Calculated properties

compound	symmetry	theory	result
Bi2NiO6	Pnnm	r2SCAN+U	one-dimensional rms displacement of Bi atoms at 0 K 0.027 angstrom; one-dimensional rms displacement of Ni atoms at 0 K 0.039 angstrom; one-dimensional rms displacement of O atoms at 0 K 0.057 angstrom
CuSnIrS₄	Imma	r2SCAN	calculated min. direct gap 0.97 eV; calculated band-gap energy (incl. SOC) 0.94 eV